{"formula": "GeSb2Te4", "case": "sheet, +2% uniaxial strain along a shortest lattice vector", "xc": "rSCAN", "remark": "doubtful", "IP [eV]": 4.78}
{"formula": "Y2Te2Se", "case": "isolated sheet", "xc": "DFT (PBEsol)", "IP [eV]": 5.73}
{"formula": "TiS2", "case": "sheet, on the lattice of SnS2", "xc": "hybrid DFT (HSE06)", "IP [eV]": 6.86}
{"formula": "RbF", "case": "sheet, on the lattice of CsF", "xc": "DFT (r2SCAN)", "IP [eV]": 6.05}
{"formula": "molybdenum disulphide (MoS2)", "case": "isolated sheet, -2.4% in-plane biaxial strain", "xc": "HSE06@PBE", "IP [eV]": 5.95}
{"formula": "calcium magnesium bromide (CaMg2Br6)", "case": "isolated sheet", "xc": "PBEsol+D3", "IP [eV]": 7.54}
{"formula": "Sb4Se3Te3", "case": "isolated sheet, +1.5% in-plane biaxial strain", "xc": "DFT (PBE)", "IP [eV]": 5.20}
{"formula": "magnesium oxide (MgO)", "case": "isolated sheet", "xc": "r2SCAN+D3(BJ)", "IP [eV]": 5.19}
{"formula": "PbSb2Se2Te2", "case": "isolated sheet", "xc": "DFT (r2SCAN)", "remark": "doubtful", "IP [eV]": 5.69}
{"formula": "tungsten molybdenum sulfide (WMoS4)", "case": "isolated sheet, -0.75% in-plane biaxial strain", "xc": "DFT (PBE)", "IP [eV]": 5.78}
{"formula": "Sb2SSeI2", "case": "sheet", "xc": "PBE+D3", "IP [eV]": 6.05}
{"formula": "FeGaO2Br2", "case": "isolated sheet, using the FeGaO2Cl2 cell parameters", "xc": "PBE+U", "remark": "doubtful", "IP [eV]": 6.52}